Calculated properties

(11-20) NaRhS<sub>2</sub> surface in P-3m1, slab thickness = 5.4 Å / MACE-MPA-0 (machine-learned potential) / E<sub>surf</sub> 0.8 J m-2